Q: What does DFT (PBE) give for AgF₆TiTl₂ in Fm3̄m (+1.5% biaxial strain in the (001) plane, other dimensions held)?
A: The mean nearest-neighbour (NN) spacing is 2.251 Å, the shortest bond length from F to its first coordination sphere is 1.912 Å and the longest F bond length in the first coordination shell is 1.914 Å.